InGaZnO4 (amorphous, quench rate = 270 K/ps), O atom (bonded to 3 In and 1 Zn; 3.37 Å from the defect) at an O vacancy holding two H (charge 0; as two H on metals; the missing O was bonded to 2 In and 2 Zn; nearest metals Zn at 1.8 Å, Zn at 2.0 Å, In at 2.2 Å, Ga at 3.4 Å and Ga at 3.5 Å)
functional: HSE06 on r2SCAN geometries
remark: such values missed their lab check; a learned potential made the glass; includes a lasting rearrangement of the glass
¹⁷O quadrupolar coupling constant C_Q: -2.52 MHz

amorphous Ga2O3, O atom (bonded to 3 Ga at 1.90 to 1.93 Å) (the lower in coupling of 2 such), defect-free, quenched sample 2
functional: LAK on r2SCAN geometries
remark: such values missed their lab check; a learned potential made the glass
¹⁷O quadrupolar coupling constant C_Q: 5.51 MHz

Ga-Zn-O in the amorphous phase (Ga:Zn at. ratio 1:1), O atom (bonded to 1 Ga and 2 Zn at 1.83 to 1.96 Å), defect-free, quenched sample 2
functional: r²SCAN
remark: such values missed their lab check; a learned potential made the glass
¹⁷O quadrupolar coupling constant C_Q: 5.49 MHz
asymmetry parameter of the nuclear quadrupole interaction: 0.54

amorphous indium gallium zinc oxide with an atomic ratio of In:Ga:Zn = 4:1:1, O atom (bonded to 4 In; 2.64 Å from the defect) at an O vacancy holding two H (charge +2; as one H on metal and a hydroxyl; the missing O was bonded to 3 In and 1 Ga; nearest metals In at 2.2 Å, In at 2.2 Å, In at 2.3 Å, Ga at 2.4 Å and In at 3.1 Å)
functional: HSE06 on r2SCAN geometries
remark: such values missed their lab check; a learned potential made the glass
¹⁷O quadrupolar coupling constant C_Q: -2.30 MHz

amorphous In-Ga-Zn oxide (In:Ga:Zn = 5:1:3), O atom (bonded to 3 In and 1 Zn at 2.05 to 2.48 Å), defect-free, quenched sample 4
functional: LAK on r2SCAN geometries
remark: such values missed their lab check; a learned potential made the glass
¹⁷O quadrupolar coupling constant C_Q: 2.22 MHz

In-Ga-O in the amorphous phase (In:Ga at. ratio 1:5), O atom (bonded to 2 In and 2 Ga; 3.72 Å from the defect) at interstitial H (charge -1; as a hydroxyl; nearest metals Ga at 2.3 Å, Ga at 2.4 Å, In at 2.6 Å, Ga at 2.8 Å and Ga at 3.0 Å)
functional: HSE06 on r2SCAN geometries
remark: such values missed their lab check; a learned potential made the glass; metals trap two of the electrons, and in HSE06 such forms are almost never as stable as charge +1
¹⁷O quadrupolar coupling constant C_Q: 1.31 MHz

amorphous indium gallium zinc oxide with an atomic ratio of In:Ga:Zn = 1:2:1, O atom (bonded to 1 In, 1 Ga and 1 Zn at 1.86 to 2.15 Å), defect-free, quenched sample 2
functional: r2SCAN with semicore states
remark: such values missed their lab check; a learned potential made the glass
¹⁷O quadrupolar coupling constant C_Q: 4.93 MHz

amorphous indium gallium zinc oxide with an atomic ratio of In:Ga:Zn = 2:2:1, O atom (bonded to 2 In and 1 Ga at 1.90 to 2.14 Å), defect-free, quenched sample 8
functional: LAK on r2SCAN geometries
remark: such values missed their lab check; a learned potential made the glass
¹⁷O quadrupolar coupling constant C_Q: 5.74 MHz

amorphous indium gallium zinc oxide with an atomic ratio of In:Ga:Zn = 1:3:6, O atom (bonded to 1 Ga and 2 Zn at 1.88 to 1.96 Å), defect-free, quenched sample 3
functional: LAK on r2SCAN geometries
remark: such values missed their lab check; a learned potential made the glass
¹⁷O quadrupolar coupling constant C_Q: 2.10 MHz

amorphous indium gallium zinc oxide with an atomic ratio of In:Ga:Zn = 4:2:3, O atom (bonded to 2 Ga and 1 Zn; 2.91 Å from the defect) at interstitial H (charge -1; as a hydroxyl; nearest metals Zn at 2.5 Å, Zn at 2.5 Å, In at 2.6 Å, In at 2.9 Å and In at 3.0 Å)
functional: LAK on r2SCAN geometries
remark: such values missed their lab check; a learned potential made the glass; it may ionize in a larger cell; metals trap two of the electrons, and in HSE06 such forms are almost never as stable as charge +1
¹⁷O quadrupolar coupling constant C_Q: 5.17 MHz

amorphous indium gallium zinc oxide with an atomic ratio of In:Ga:Zn = 3:1:2, O atom (bonded to 2 In and 2 Zn at 1.95 to 2.21 Å), defect-free, quenched sample 3
functional: HSE06 on r2SCAN geometries
remark: such values missed their lab check; a learned potential made the glass
¹⁷O quadrupolar coupling constant C_Q: 0.82 MHz

amorphous In-Ga-Zn oxide (In:Ga:Zn = 1:3:2), O atom (bonded to 2 In and 1 Ga at 1.84 to 2.15 Å), defect-free, quenched sample 2
functional: r2SCAN with semicore states
remark: such values missed their lab check; a learned potential made the glass
¹⁷O quadrupolar coupling constant C_Q: 5.49 MHz

amorphous In-Ga oxide (In:Ga = 2:1), O atom (neighbours In at 2.13 Å (which has 6 O), In at 2.16 Å (6 O), In at 2.17 Å (6 O), In at 2.35 Å (6 O); 2.87 Å from the defect) at interstitial H (charge -1; as H on metal; nearest metals In at 1.8 Å, In at 2.2 Å, In at 2.5 Å, In at 3.0 Å and In at 3.2 Å)
functional: r²SCAN
remark: such values missed their lab check; a learned potential made the glass; usually not the lowest form at this charge; includes a lasting rearrangement of the glass
¹⁷O quadrupolar coupling constant C_Q: 2.39 MHz
asymmetry parameter of the nuclear quadrupole interaction: 0.86

amorphous indium gallium zinc oxide with an atomic ratio of In:Ga:Zn = 1:1:4, O atom (bonded to 1 Ga and 2 Zn at 1.79 to 1.96 Å), defect-free, quenched sample 3
functional: LAK on r2SCAN geometries
remark: such values missed their lab check; a learned potential made the glass
¹⁷O quadrupolar coupling constant C_Q: 3.94 MHz

amorphous indium gallium zinc oxide with an atomic ratio of In:Ga:Zn = 10:1:1, O atom (bonded to 4 In; 3.55 Å from the defect) at an O vacancy holding one H (charge -1; as H on metal; the missing O was bonded to 3 In; nearest metals Ga at 1.6 Å, In at 2.1 Å, In at 2.1 Å, In at 2.2 Å and In at 3.9 Å)
functional: HSE06 on r2SCAN geometries
remark: such values missed their lab check; a learned potential made the glass; it may ionize in a larger cell; metals trap two of the electrons, and in HSE06 such forms are almost never as stable as charge +1
¹⁷O quadrupolar coupling constant C_Q: 2.73 MHz